First-principles data

We ran r²SCAN on NiPd4Pt4 (I4/mmm) and found that its log moment slope with log volume is 1.90 and its hydrostatic bulk modulus is 218 GPa.

We ran r2SCAN+U+rVV10 on Br6NaRb2V (Fm-3m) and found that its energy above hull is 15 meV/atom and its density is 3.91 g/cm³.

When Ta6MnGa2 (P-62m) is calculated with r²SCAN, the resistivity times mean free path along worst axis is 44.7 ×10⁻¹⁶ Ω m².

We ran r²SCAN on Cs2NpO6Pr (Fm-3m) and found that its nearest neighbours (Np–O) is 2.03 Å, its nearest neighbours (Pr–O) is 2.44 Å and its nearest neighbours (Cs–O) is 3.17 Å.

We ran r²SCAN on AuC2GeV4 (P-6m2) and found that its plasma frequency is 3.44 eV, its rms Fermi velocity is 2.89 ×10⁵ m/s, its resistivity times mean free path is 13.1 ×10⁻¹⁶ Ω m², its lowest plasma frequency is 2.85 eV, its highest plasma frequency is 3.70 eV and its resistivity times mean free path along best axis is 11.4 ×10⁻¹⁶ Ω m².

We ran r²SCAN on Al3HfRu4 (Pmmm) and found that its unscreened plasma energy of free electrons is 5.33 eV, its least unscreened plasma energy over polarisations is 4.46 eV, its lowest plasmon is 19.44 eV, its sunlight absorbed by an opaque piece is 45 %, its daylight through a 10 nm film is 41 % and its width of hyperbolic range is 0.00 eV.

When AgBa2Ni2 (Immm) is calculated with r²SCAN, the formation energy is 0.05 eV per atom.

When Ba2InO6Sn (Fm-3m) is calculated with r²SCAN, the site moments (O) is 0.17 μB.